First-principles data

When Co5V4Sb5(312) in I-4, no. 82 (outermost layer CoSb, subsurface V4Co3Sb4, from the bulk band edges) is calculated with r²SCAN, the EA is 3.92 eV.
When a F–vacancy defect pair (F(O)–V(O)) in m-hafnium dioxide is calculated with PBE0, the Eb (F(O)^• + V(O)^•• -> (F(O)-V(O))^•••, isolated defects minus complex) is -0.38 eV, the Eb (F(O)^• + V(O)^• -> (F(O)-V(O))^••, isolated defects minus complex) is -0.24 eV, the Eb (F(O)^• + V(O)^× -> (F(O)-V(O))^•, isolated defects minus complex) is 0.02 eV, the Eb (F(O)^• + V(O)′ -> (F(O)-V(O))^×, isolated defects minus complex) is 0.34 eV, the Eb (F(O)^× + V(O)′ -> (F(O)-V(O))′, isolated defects minus complex) is 0.50 eV and the Eb (F(O)^× + V(O)′′ -> (F(O)-V(O))′′, isolated defects minus complex) is 0.56 eV.
We ran HSE06 on ScCaS2F(111) in P4/nmm, no. 129 (outermost layer Ca, subsurface S, from the bulk band edges) and found that its VBM depth below vacuum is 5.65 eV.
We ran r2SCAN with HSE06 band edges on an O vacancy (V(O)) in M-terbium orthotantalate (Wyckoff site 8f, x = 0.24, y = 0.47, z = 0.21) and found that its no-phonon line energy for hole trapping by the defect in charge state +1 is 3.42 eV, its Franck-Condon shift dFC for capture of a hole by a center of charge +1 is 1.36 eV, its average phonon energy for hole capture in charge state +1 is 45 meV, its Huang–Rhys factor (lower bound) for hole capture in the +1 charge state is 30.6, its classical activation barrier to radiationless hole capture at a centre of charge +1 is 0.78 eV and its emission peak energy for radiative hole capture in charge state +1 is 2.06 eV.